Simulation summary

DFT (PBEsol) gives CoCsBr3 [#194] a net magnetic moment of 0.60 μB/atom. HSE06 hybrid DFT gives Ti2ZrMoSe8 [C2/m] (-1.5% biaxial strain in the (100) plane) a net magnetic moment of 0.18 μB/atom.